{"formula": "Ru(CH3C(CH)C(CH2)CH3)(CO)3 surface species on the (10-15) facet of Ru", "xc": "rev-vdW-DF2", "d_min(Ru_ads-Ru_surf) [Å]": 2.71, "shortest interfacial C–Ru bond, adsorbate C to surface Ru [Å]": 1.99, "shortest interfacial O–Ru bond, adsorbate O to surface Ru [Å]": 2.38, "longest Ru-C bond length in the adsorbate [Å]": 2.31, "d_C–H of the adsorbed species [Å]": 1.15, "longest C-C bond length in the adsorbate [Å]": 1.52}